crystal	symmetry	system	functional	result
ordered GaP0.75Sb0.25	P3m1, #156	neutral P vacancy (site 3 of 3), 32-atom cell, μi = μi(pure element)	r2SCAN	formation energy 3.39 eV
rutile HfO2	-	-	PBEsol	electron effective mass m* 0.72 m0
LiSc2NbO6	R3	neutral Nb vacancy, 40-atom cell	mBEEF	M_tot per cell 5 μ_B; largest atomic spin magnetic moment 0.711 μ_B
Mg2AgAlSe4	I-42m	(100) surface, 8.9 Å film	HSE06	computed bandgap energy 2.09 eV